[r2SCAN+SOC] AlZr3 in Pmm2, #25, on the lattice of MgZr3: density of states N(E) averaged over approximately EF ± 0.2 eV = 0.987 states/eV per atom, ⟨vF⟩ = 2.441 10⁵ m/s
[PBEsol on HSE06 bands + spin-orbit coupling] indium(III) nitride in F-43m, #216, +2% uniaxial strain along [110]: μn (directional avg., T = 300 K) = 12640 cm2/V·s, electron mobility parallel to the applied stress at 300 K = 11510 cm2/V·s, mean transverse electron mobility (⊥ to the loading axis, 300 K) = 13200 cm2/V·s; vs measured: unstrained InN (zincblende, F-43m): electron mobility 220 cm²/(V s) (300 K)